Computed values

With r2SCAN, we obtain for a nearest-neighbor Sn_Hf–Mg_Hf pair in monoclinic hafnium(IV) oxide in P21/c (charge -2, atom: Sn with 7 O at 2.05 to 2.47 Å, part of the defect) a ground-state q_Bader(Sn) of 2.56 e. Calculations on Sn/1H-MoTe2 monolayer with one upper-face Te monovacancy (one Sn atom, no substrate) (adsorbed state for incidence from below) with r2SCAN+rVV10 yield a QTAIM charge of Sn of 0.65 e, a Hirshfeld magnetic moment of Sn of 0.02 μB, a spin moment of the whole cell (N↑ − N↓) of 2 μB and a distance of closest approach between Sn and Te atoms of 2.87 Å.